First-principles data

Calculations on orthorhombic Ag2AuGa in Pnma with r²SCAN yield a ρλ along the worst axis of 18.2 ×10⁻¹⁶ Ω m². With r²SCAN, we obtain for tetragonal SrCo2P2N in I4/mmm a wavelength of the dip in R(λ) of 520 nm and a reflectance at the dip of 27 %. Calculations on Ra2SnTe2S2 in P21/m with r2SCAN+rVV10 yield a Sn-site Vzz of -1.87 ×10²¹ V/m², a (Vxx − Vyy)/Vzz at the Sn site of 0.68, a S-site Vzz of 12.0 ×10²¹ V/m², a (Vxx − Vyy)/Vzz at the S site of 0.09, a magnitude of CQ(S) of 20.1 MHz and a frequency of the uppermost S NQR line of 10.1 MHz. Calculations on monoclinic LaHfCuAs3 in P21/m with r²SCAN yield a 5d-projected electron count per La site in the occupied bands of 2.0, a 4f-projected electron count per La site in the occupied bands of 0.2, a barycentre of the filled part of the La 4f band referenced to the Fermi energy of -1.39 eV, a 5d-projected electron count per Hf site in the occupied bands of 2.8, a 3d-projected electron count per Cu site in the occupied bands of 9.7 and a barycentre of the filled part of the Cu 3d band referenced to the Fermi energy of -3.00 eV.